Relaxed structures from a DFT study of P on As's site at the Ga core of the 30° Shockley partial in GaAs (F-43m)

They can include metastable forms and reference structures, such as a clean host or a free molecule. Learned potentials proposed many of the starting structures, and made any amorphous part.

The defect in the dipole's cell (As287Ga288P, charge -2), relaxed in r2SCAN:
576
Lattice="21.4436 -19.6645 0.9696 20.3312 19.6645 -0.8532 0 0 16.0337" pbc="T T T"
As 12.493 9.408 -0.366
Ga 28.729 10.239 -0.282
As 17.192 6.131 -0.19
As 24.153 6.126 -0.153
Ga 19.511 6.941 -0.154
Ga 26.459 6.944 -0.204
As 19.49 9.396 -0.164
As 26.431 9.394 -0.205
Ga 14.825 10.221 -0.239
Ga 21.807 10.213 -0.155
As 14.85 12.685 -0.212
Ga 24.216 3.674 -0.101
As 21.814 12.667 -0.117
Ga 17.185 13.489 -0.132
Ga 24.127 13.491 -0.142
As 24.159 15.943 -0.065
Ga 15.154 0.392 0.034
As 17.247 15.943 -0.043
Ga 19.578 16.777 -0.013
As 12.892 -0.437 0.064
Ga 26.859 -2.857 0.234
Ga 12.953 -2.892 0.264
As 31.641 -3.584 0.394
Ga 10.732 -6.252 0.472
Ga 31.622 -6.065 0.493
As 10.717 -3.847 0.475
As 8.4 -6.996 0.606
Ga 6.133 -2.872 0.744
Ga 33.996 -2.803 0.863
As 6.214 -0.409 0.935
Ga 3.957 0.42 0.98
As 41.187 -0.423 1.107
Ga 38.904 0.413 1.159
As 4.226 2.876 1.214
As 34.156 -0.361 1.257
Ga 6.594 3.666 1.29
As 6.641 6.134 1.376
Ga 34.489 3.737 1.499
As 34.529 6.18 1.535
Ga 8.986 6.925 1.547
Ga 11.327 10.254 1.613
As 11.414 2.795 1.673
As 32.187 2.993 1.675
As 13.684 6.124 1.713
Ga 29.91 6.999 1.672
As 29.895 9.436 1.696
Ga 13.726 3.659 1.784
Ga 27.678 3.682 1.849
As 27.623 6.137 1.791
Ga 16.009 6.944 1.798
As 15.998 9.404 1.779
As 22.963 9.391 1.845
Ga 18.324 10.214 1.837
Ga 25.274 10.209 1.809
As 25.269 12.657 1.845
As 18.431 2.857 1.899
As 25.381 2.857 1.908
Ga 20.74 3.671 1.913
As 20.679 6.124 1.858
Ga 22.991 6.94 1.852
As 18.34 12.671 1.875
Ga 20.662 13.49 1.896
As 9.514 -0.612 1.95
As 23.222 -0.419 2.043
As 30.039 -0.409 1.955
Ga 11.702 0.359 2.046
Ga 18.576 0.405 2.045
Ga 25.521 0.404 2.005
As 20.71 15.945 1.981
Ga 23.031 16.779 1.964
As 16.288 -0.418 2.074
As 18.722 -16.789 2.209
Ga 21.039 -15.96 2.18
As 21.043 -3.686 2.184
Ga 16.4 -2.87 2.199
Ga 23.354 -2.871 2.187
As 21.106 -13.504 2.253
Ga 16.499 -12.671 2.31
Ga 23.429 -12.686 2.266
As 16.504 -10.222 2.332
As 23.451 -10.228 2.29
Ga 18.813 -9.406 2.289
Ga 25.776 -9.415 2.335
As 18.791 -6.954 2.269
As 25.767 -6.957 2.305
Ga 14.157 -6.151 2.337
Ga 21.101 -6.139 2.253
As 14.11 -3.702 2.273
As 28.05 -3.678 2.282
Ga 30.371 -2.821 2.32
Ga 28.092 -6.135 2.376
Ga 32.167 0.651 2.371
As 30.449 -10.259 2.478
Ga 11.883 -9.441 2.457
As 11.87 -7.008 2.478
As 32.791 -6.933 2.533
Ga 9.556 -2.964 2.463
Ga 7.243 -6.187 2.631
As 7.255 -3.753 2.699
Ga 35.133 -6.147 2.756
As 35.186 -3.69 2.845
Ga 37.543 -2.891 2.94
Ga 7.533 0.383 2.932
As 2.816 -0.42 2.973
Ga 0.537 0.418 3.031
As 37.778 -0.438 3.152
Ga 35.499 0.367 3.234
As 7.787 2.831 3.299
As 35.614 2.853 3.458
Ga 10.164 3.587 3.601
As 10.162 6.077 3.584
Ga 33.382 6.991 3.559
As 12.494 9.408 3.644
Ga 31.083 3.85 3.689
As 31.051 6.263 3.681
Ga 12.489 6.93 3.691
Ga 28.74 10.23 3.724
As 14.93 2.848 3.83
As 28.84 2.863 3.841
As 17.189 6.129 3.819
Ga 26.465 6.952 3.802
As 19.489 9.395 3.843
As 26.435 9.401 3.802
Ga 14.825 10.222 3.773
As 14.846 12.686 3.805
As 21.915 2.854 3.928
Ga 17.245 3.671 3.883
Ga 24.216 3.672 3.906
As 24.159 6.126 3.854
Ga 19.509 6.94 3.855
Ga 21.807 10.214 3.853
As 21.816 12.668 3.889
Ga 17.18 13.49 3.883
Ga 24.132 13.492 3.865
As 24.173 15.946 3.941
Ga 22.055 0.402 4.036
Ga 28.912 0.383 3.979
As 17.234 15.945 3.977
Ga 19.566 16.777 4.001
As 12.806 -0.441 4.109
As 19.761 -0.416 4.052
As 26.628 -0.421 4.054
Ga 15.094 0.396 4.057
As 22.181 -16.784 4.177
Ga 17.576 -15.965 4.232
Ga 24.518 -15.96 4.192
As 17.573 -3.689 4.205
As 24.531 -3.692 4.216
Ga 19.872 -2.868 4.176
As 17.64 -13.507 4.298
As 24.586 -13.501 4.272
Ga 19.952 -12.686 4.266
Ga 26.923 -12.694 4.338
As 19.968 -10.229 4.29
Ga 15.349 -9.407 4.346
Ga 22.284 -9.412 4.29
As 15.326 -6.961 4.331
As 22.267 -6.957 4.268
Ga 17.628 -6.14 4.272
Ga 24.587 -6.145 4.293
Ga 12.943 -2.89 4.276
Ga 26.847 -2.865 4.251
As 13.05 -10.24 4.437
As 26.952 -10.227 4.353
As 29.297 -6.934 4.406
As 31.656 -3.583 4.4
Ga 29.286 -9.41 4.457
Ga 10.701 -6.171 4.484
Ga 31.627 -6.066 4.499
As 10.664 -3.727 4.49
As 8.396 -6.994 4.614
Ga 6.161 -2.894 4.745
Ga 34.036 -2.843 4.856
As 6.307 -0.432 4.899
Ga 32.252 0.649 4.856
Ga 4.024 0.413 4.968
As 41.152 -0.423 5.137
Ga 38.865 0.413 5.205
As 4.239 2.873 5.217
As 34.374 -0.43 5.272
Ga 6.6 3.671 5.291
As 6.644 6.137 5.379
Ga 34.509 3.75 5.483
As 34.537 6.188 5.541
As 32.226 2.973 5.637
Ga 8.989 6.924 5.555
Ga 11.326 10.255 5.621
As 11.393 2.797 5.68
As 13.68 6.117 5.724
Ga 29.906 7.009 5.713
As 29.894 9.443 5.72
Ga 13.719 3.649 5.798
Ga 27.669 3.687 5.828
As 27.618 6.141 5.8
Ga 16.006 6.94 5.808
As 15.997 9.401 5.789
Ga 18.324 10.21 5.845
Ga 25.273 10.207 5.818
As 30.241 -0.35 5.948
As 18.435 2.857 5.907
As 25.375 2.857 5.917
Ga 20.743 3.671 5.922
As 20.681 6.124 5.865
Ga 22.993 6.938 5.858
As 22.963 9.39 5.852
As 18.343 12.666 5.881
As 25.266 12.654 5.855
Ga 20.664 13.489 5.903
Ga 18.59 0.405 6.037
Ga 25.483 0.404 6.044
As 20.716 15.944 5.984
Ga 23.036 16.782 5.967
As 16.305 -0.42 6.056
As 23.196 -0.422 6.067
Ga 11.589 0.362 6.087
As 18.713 -16.788 6.223
Ga 21.033 -15.96 6.193
As 21.04 -3.687 6.196
Ga 16.404 -2.872 6.2
Ga 23.349 -2.873 6.199
As 21.104 -13.502 6.263
Ga 16.506 -12.666 6.317
Ga 23.427 -12.682 6.276
As 16.506 -10.218 6.342
As 23.452 -10.224 6.298
Ga 18.814 -9.405 6.299
Ga 25.78 -9.41 6.345
As 18.79 -6.954 6.28
As 25.776 -6.949 6.313
Ga 14.161 -6.154 6.339
Ga 21.099 -6.139 6.264
As 14.115 -3.705 6.275
As 28.074 -3.658 6.287
Ga 30.399 -2.783 6.319
Ga 28.104 -6.121 6.382
As 30.45 -10.26 6.488
Ga 11.884 -9.444 6.45
As 11.872 -7.011 6.452
As 32.788 -6.931 6.545
Ga 7.24 -6.194 6.643
Ga 9.539 -2.971 6.557
As 7.241 -3.76 6.727
Ga 35.128 -6.146 6.776
As 35.172 -3.687 6.881
Ga 37.524 -2.879 6.961
As 9.572 -0.604 7.016
As 2.843 -0.417 6.954
Ga 0.563 0.417 7.019
Ga 7.395 0.397 6.963
As 37.7 -0.42 7.203
Ga 35.41 0.442 7.337
As 7.763 2.834 7.308
As 35.597 2.899 7.481
Ga 10.154 3.578 7.618
As 10.157 6.071 7.596
Ga 33.378 6.984 7.568
Ga 31.085 3.726 7.677
As 31.072 6.177 7.68
Ga 12.485 6.929 7.7
As 12.493 9.408 7.653
Ga 28.73 10.238 7.736
As 14.938 2.844 7.837
As 28.812 2.886 7.84
As 17.192 6.131 7.827
Ga 26.459 6.944 7.813
As 26.431 9.394 7.812
Ga 14.825 10.22 7.783
As 14.851 12.683 7.815
Ga 29 0.443 7.914
As 21.914 2.853 7.939
Ga 17.247 3.675 7.889
Ga 24.217 3.673 7.917
As 24.153 6.126 7.864
Ga 19.512 6.941 7.862
As 19.49 9.396 7.852
Ga 21.807 10.213 7.861
As 21.813 12.667 7.899
Ga 17.185 13.488 7.887
Ga 24.127 13.491 7.874
As 26.701 -0.409 8.032
As 17.247 15.943 7.975
As 24.159 15.943 7.951
Ga 19.578 16.776 8.005
As 12.893 -0.437 8.08
As 19.739 -0.417 8.069
Ga 15.155 0.392 8.051
Ga 22.033 0.4 8.056
As 22.188 -16.785 8.182
Ga 17.576 -15.959 8.248
Ga 24.524 -15.961 8.196
As 17.564 -3.688 8.216
As 24.541 -3.684 8.222
Ga 19.865 -2.869 8.186
As 17.639 -13.502 8.31
As 24.589 -13.502 8.277
Ga 19.952 -12.683 8.276
Ga 26.926 -12.697 8.346
As 19.971 -10.227 8.299
Ga 22.287 -9.409 8.299
As 15.318 -6.963 8.342
As 22.273 -6.954 8.275
Ga 17.621 -6.14 8.283
Ga 24.593 -6.139 8.3
Ga 12.952 -2.892 8.28
Ga 26.86 -2.857 8.252
As 13.038 -10.237 8.446
As 26.952 -10.23 8.361
Ga 15.342 -9.412 8.356
As 29.294 -6.933 8.416
As 31.641 -3.581 8.413
Ga 29.285 -9.409 8.464
Ga 10.732 -6.253 8.489
Ga 31.622 -6.063 8.51
As 10.717 -3.847 8.491
As 8.4 -6.996 8.623
Ga 6.133 -2.872 8.76
Ga 33.999 -2.807 8.882
As 6.213 -0.409 8.95
Ga 3.956 0.42 8.996
As 41.19 -0.424 9.132
Ga 38.907 0.413 9.189
As 4.226 2.877 9.23
As 34.17 -0.368 9.308
Ga 6.594 3.667 9.306
As 6.641 6.135 9.393
Ga 34.489 3.738 9.528
As 34.53 6.181 9.557
Ga 8.986 6.927 9.564
Ga 11.328 10.258 9.63
As 11.414 2.794 9.69
As 32.189 2.989 9.694
As 13.685 6.124 9.73
Ga 29.911 6.997 9.692
As 29.895 9.435 9.715
Ga 13.726 3.659 9.801
As 27.623 6.137 9.809
Ga 16.01 6.942 9.816
As 15.999 9.402 9.798
Ga 25.274 10.209 9.825
As 18.431 2.856 9.916
As 25.382 2.857 9.926
Ga 20.74 3.671 9.93
Ga 27.678 3.682 9.867
As 20.68 6.124 9.875
Ga 22.991 6.939 9.869
As 22.963 9.391 9.861
Ga 18.325 10.213 9.854
As 18.341 12.67 9.892
As 25.269 12.657 9.861
Ga 20.663 13.489 9.913
As 9.513 -0.612 9.963
As 30.045 -0.403 9.974
Ga 25.523 0.404 10.027
As 20.712 15.944 9.998
Ga 23.032 16.779 9.981
As 16.288 -0.418 10.091
As 23.223 -0.419 10.062
Ga 11.702 0.359 10.062
Ga 18.576 0.405 10.062
As 18.723 -16.789 10.229
Ga 21.04 -15.96 10.199
As 21.044 -3.686 10.201
Ga 16.4 -2.87 10.216
Ga 23.354 -2.87 10.205
As 21.107 -13.503 10.271
Ga 16.5 -12.671 10.33
Ga 23.429 -12.685 10.283
As 16.504 -10.222 10.35
As 23.452 -10.227 10.307
Ga 18.813 -9.406 10.306
As 18.791 -6.954 10.286
As 25.769 -6.955 10.322
Ga 21.101 -6.138 10.271
As 14.11 -3.702 10.29
As 28.054 -3.675 10.3
Ga 30.375 -2.815 10.341
Ga 25.777 -9.414 10.352
Ga 14.157 -6.151 10.353
Ga 28.095 -6.132 10.393
Ga 32.178 0.648 10.394
As 30.45 -10.256 10.495
Ga 11.883 -9.441 10.473
As 11.87 -7.008 10.494
Ga 9.556 -2.964 10.479
As 32.793 -6.927 10.551
Ga 7.242 -6.187 10.647
As 7.254 -3.753 10.716
Ga 35.132 -6.137 10.781
As 35.184 -3.674 10.875
Ga 7.534 0.384 10.948
Ga 37.545 -2.89 10.958
As 2.821 -0.42 10.991
Ga 0.543 0.418 11.051
As 37.769 -0.438 11.181
Ga 35.48 0.349 11.311
As 7.787 2.832 11.316
As 35.61 2.843 11.487
Ga 10.164 3.587 11.618
As 10.162 6.077 11.601
Ga 33.38 6.994 11.577
Ga 31.086 3.842 11.711
As 31.053 6.257 11.7
Ga 12.489 6.931 11.708
As 12.494 9.409 11.661
Ga 28.74 10.231 11.741
As 14.93 2.847 11.847
As 17.189 6.127 11.836
Ga 26.464 6.953 11.819
As 26.434 9.401 11.819
Ga 14.825 10.224 11.79
As 14.847 12.688 11.823
As 21.915 2.854 11.945
As 28.841 2.864 11.86
Ga 17.245 3.67 11.9
Ga 24.216 3.672 11.923
As 24.159 6.126 11.871
Ga 19.509 6.939 11.871
As 19.49 9.395 11.86
Ga 21.808 10.213 11.87
As 21.818 12.668 11.906
Ga 17.182 13.49 11.9
Ga 24.133 13.492 11.882
Ga 28.924 0.385 12.003
As 17.237 15.944 11.994
As 24.174 15.946 11.958
Ga 19.568 16.775 12.018
As 12.805 -0.441 12.126
As 19.76 -0.416 12.069
As 26.637 -0.419 12.074
Ga 15.093 0.396 12.073
Ga 22.054 0.402 12.053
As 22.184 -16.784 12.194
Ga 24.52 -15.958 12.209
As 17.573 -3.689 12.222
As 24.532 -3.691 12.233
Ga 19.872 -2.868 12.193
Ga 17.573 -15.971 12.253
As 17.639 -13.511 12.317
As 24.588 -13.499 12.289
Ga 19.951 -12.687 12.283
As 19.967 -10.23 12.308
Ga 22.284 -9.413 12.307
As 15.326 -6.96 12.348
As 22.268 -6.957 12.284
Ga 17.628 -6.139 12.289
Ga 24.587 -6.144 12.31
Ga 12.942 -2.89 12.293
Ga 26.849 -2.864 12.268
Ga 26.925 -12.691 12.355
As 26.955 -10.224 12.37
Ga 15.349 -9.407 12.364
As 29.304 -6.925 12.423
As 31.673 -3.561 12.418
As 13.049 -10.237 12.454
Ga 29.29 -9.404 12.474
Ga 10.7 -6.17 12.5
Ga 31.636 -6.05 12.516
As 10.664 -3.726 12.506
As 8.396 -6.993 12.63
Ga 6.162 -2.894 12.762
Ga 34.05 -2.771 12.883
As 6.311 -0.432 12.916
Ga 32.302 0.626 12.878
Ga 4.029 0.413 12.985
As 41.156 -0.425 13.155
Ga 38.87 0.409 13.224
As 4.24 2.873 13.233
P 34.367 -0.419 13.274
Ga 6.601 3.672 13.307
As 6.645 6.138 13.396
Ga 34.509 3.76 13.502
As 34.536 6.195 13.559
Ga 8.99 6.925 13.572
Ga 11.327 10.258 13.637
As 11.393 2.797 13.697
As 32.234 2.959 13.654
As 13.68 6.117 13.741
Ga 29.905 7.009 13.729
As 29.893 9.443 13.736
Ga 13.719 3.649 13.814
Ga 27.669 3.687 13.846
As 27.618 6.142 13.817
Ga 16.006 6.938 13.824
As 15.998 9.399 13.804
Ga 25.273 10.207 13.835
As 18.435 2.857 13.924
As 25.374 2.857 13.934
Ga 20.743 3.671 13.939
As 20.681 6.124 13.882
Ga 22.992 6.939 13.875
As 22.963 9.39 13.869
Ga 18.325 10.21 13.862
As 18.344 12.666 13.898
As 25.266 12.654 13.873
Ga 20.666 13.488 13.92
As 30.264 -0.347 13.967
As 20.718 15.943 14.001
Ga 23.037 16.781 13.983
As 16.304 -0.42 14.073
As 23.196 -0.422 14.083
Ga 11.588 0.362 14.103
Ga 18.589 0.405 14.054
Ga 25.484 0.404 14.06
As 18.717 -16.791 14.241
Ga 21.035 -15.96 14.21
As 21.04 -3.687 14.212
Ga 16.403 -2.872 14.217
Ga 23.349 -2.872 14.216
As 21.104 -13.503 14.28
Ga 16.506 -12.665 14.334
Ga 23.427 -12.682 14.293
As 23.453 -10.223 14.315
Ga 18.814 -9.404 14.316
As 18.79 -6.953 14.297
As 25.777 -6.948 14.33
Ga 21.099 -6.139 14.281
As 14.114 -3.705 14.292
As 28.075 -3.657 14.303
Ga 30.4 -2.781 14.336
As 16.506 -10.218 14.359
Ga 25.781 -9.409 14.361
Ga 14.161 -6.153 14.356
Ga 28.106 -6.119 14.398
As 30.451 -10.258 14.504
Ga 11.882 -9.441 14.467
As 11.871 -7.009 14.469
As 32.789 -6.927 14.56
Ga 9.539 -2.97 14.575
Ga 7.24 -6.193 14.66
As 7.241 -3.76 14.744
Ga 35.125 -6.132 14.785
As 35.172 -3.668 14.893
Ga 37.528 -2.876 14.976
As 9.572 -0.604 15.035
As 2.847 -0.418 14.97
Ga 0.569 0.417 15.034
Ga 7.397 0.397 14.98
As 37.682 -0.417 15.209
Ga 35.371 0.417 15.282
As 7.763 2.835 15.325
As 35.592 2.881 15.487
Ga 10.154 3.578 15.635
As 10.157 6.071 15.613
Ga 33.375 6.988 15.585
Ga 31.087 3.723 15.689
As 31.072 6.176 15.694
Ga 12.485 6.929 15.716
Ga 29.004 0.441 15.927
As 14.938 2.844 15.854
As 28.813 2.885 15.855
Ga 17.247 3.674 15.906
As 26.703 -0.408 16.045
As 21.913 2.853 15.956
As 19.738 -0.417 16.085
Ga 22.032 0.4 16.071
As 22.19 -16.785 16.198
Ga 24.525 -15.961 16.213
As 17.564 -3.688 16.232
As 24.541 -3.684 16.238
Ga 19.865 -2.869 16.203
Ga 17.571 -15.967 16.261
As 17.637 -13.507 16.325
As 24.589 -13.502 16.293
Ga 19.95 -12.686 16.293
As 19.969 -10.229 16.316
Ga 22.286 -9.411 16.316
As 22.272 -6.955 16.292
Ga 17.621 -6.139 16.299
Ga 24.592 -6.14 16.316
Ga 26.927 -12.698 16.363
As 26.952 -10.23 16.378
Ga 15.342 -9.411 16.373
As 15.318 -6.962 16.358
As 29.294 -6.935 16.432
As 13.037 -10.234 16.463
Ga 29.285 -9.41 16.481
